[LDA] H2FeO2, nanosheet, in-plane strain: +1%, biaxial: net spin moment = 0.80 μB per atom
[PBE] Gd2CuO4 [I4/mmm], -0.5% uniaxial strain parallel to [001]: net spin moment = 2.00 μB per atom